1. Cu₃PS₄ in Pmn2₁, no. 31, +1.6% biaxial strain in the (001) plane, other dimensions held: r2SCAN strain energy 5.322 meV per atom, mean in-plane normal stress in the tension-positive convention 2.985 GPa
2. Ga₃P₂As in P3m1, no. 156, -3% biaxial strain in the (0001) plane: r2SCAN strain energy 25.05 meV per atom, mean in-plane normal stress in the tension-positive convention -6.578 GPa
3. BiNbO₄ in Cmc2₁, no. 36, +2.25% uniaxial strain along [010]: SevenNet-0 (machine-learned potential) strain energy 1.463 meV per atom, σ_uniaxial (tensile > 0) 1.371 GPa
4. Au₂S in Pn3̄m, no. 224, +0.8% uniaxial strain along [111]: r2SCAN strain energy 0.081 meV per atom, σ_uniaxial (tensile > 0) 0.135 GPa
5. ordered LiIn₀.₅Al₀.₅Se₀.₅S₁.₅ in P1, no. 1, -0.8% biaxial strain in the (001) plane: r2SCAN strain energy 0.373 meV per atom, mean in-plane normal stress in the tension-positive convention -0.344 GPa
6. BN in P6̄m2, no. 187, +1% uniaxial strain along [0001]: SCAN+rVV10 strain energy -0.257 meV per atom, σ_uniaxial (tensile > 0) 0.311 GPa
7. ordered Zn₀.₅Cd₀.₂₅Hg₀.₂₅S₀.₇₅Se₀.₂₅ in Amm2, no. 38, +2.25% biaxial strain in the (100) plane, other dimensions held: PET-OMat-S (machine-learned potential) strain energy 9.669 meV per atom, mean in-plane normal stress in the tension-positive convention 2.706 GPa
8. PdPtSn₂S₈ in P1̄, no. 2, +2.4% biaxial strain in the (100) plane: r2SCAN+D3(BJ) strain energy 13.34 meV per atom, mean in-plane normal stress in the tension-positive convention 4.180 GPa
9. α-B in R3̄m, no. 166, -1.2% biaxial strain in the (0001) plane: r2SCAN+D4 strain energy 3.873 meV per atom, mean in-plane normal stress in the tension-positive convention -7.424 GPa
10. wurtzite InP in P6₃mc, no. 186, +1% uniaxial strain along [1-100]: PBEsol+D3 strain energy 0.671 meV per atom, σ_uniaxial (tensile > 0) 0.852 GPa
11. Al₃PSb₂ in I4̄m2, no. 119, -4.5% biaxial strain in the (001) plane, other dimensions held: PBEsol strain energy 51.44 meV per atom, mean in-plane normal stress in the tension-positive convention -7.755 GPa
12. BaCu₂S₂ in I4₁/amd, no. 141, -3% biaxial strain in the (001) plane: PBEsol strain energy 10.49 meV per atom, mean in-plane normal stress in the tension-positive convention -2.510 GPa
13. Tl₃TeBr in C2/m, no. 12, +3% biaxial strain in the (100) plane, other dimensions held: WC strain energy 8.529 meV per atom, mean in-plane normal stress in the tension-positive convention 1.184 GPa
14. SiC in P4₂/mnm, no. 136, -0.8% biaxial strain in the (001) plane: WC strain energy 2.388 meV per atom, mean in-plane normal stress in the tension-positive convention -3.752 GPa
15. Ca₃WO₆ in C2/m, no. 12, +1.5% uniaxial strain along [100]: r2SCAN strain energy 1.786 meV per atom, σ_uniaxial (tensile > 0) 2.900 GPa
16. In2AlN3 in P3m1, -1% uniaxial strain along [0001]: N12 strain energy 1.233 meV per atom, σ_uniaxial (tensile > 0) -2.776 GPa
17. ZnS in P3m1, no. 156, +3.6% shear strain between [0001] and [1-100]: r2SCAN strain energy 2.399 meV per atom, shearing stress (τ) 1.089 GPa
18. ordered Cd₀.₅Zn₀.₅S in R3m, no. 160, +1.5% shear strain between [0001] and [11-20]: Stillinger-Weber (force field) strain energy 0.487 meV per atom, shearing stress (τ) 0.459 GPa
19. W2Mo2S7Se in P3m1, +1.5% biaxial strain in the (0001) plane: PET-OMAD-S+D3(BJ) (machine-learned potential) strain energy 6.937 meV per atom, mean in-plane normal stress in the tension-positive convention 4.321 GPa
20. Sn₄TiS₄Se₆ in P3m1, no. 156, +2.25% biaxial strain in the (0001) plane: vdW-DF3-opt1 strain energy 8.860 meV per atom, mean in-plane normal stress in the tension-positive convention 2.625 GPa
21. GaTaO₄ in Cmmm, no. 65, +3% uniaxial strain along [100]: r2SCAN strain energy 16.17 meV per atom, σ_uniaxial (tensile > 0) 15.71 GPa
22. bct Si in I4/mmm, no. 139, -0.75% uniaxial strain along [001]: PBEsol strain energy 0.626 meV per atom, σ_uniaxial (tensile > 0) -1.258 GPa
23. Ba₆NaCd₂In₃ in Immm, no. 71, +1% biaxial strain in the (010) plane: PET-OMAD-S (machine-learned potential) strain energy 0.539 meV per atom, mean in-plane normal stress in the tension-positive convention 0.222 GPa
24. rock-salt AgCl in Fm3̄m, no. 225, -1.6% uniaxial strain along [111]: PBEsol strain energy 0.216 meV per atom, σ_uniaxial (tensile > 0) -0.213 GPa